Computed values

- CeCuOS (P4/nmm): HISS maximum local spin moment 0.916 Bohr magnetons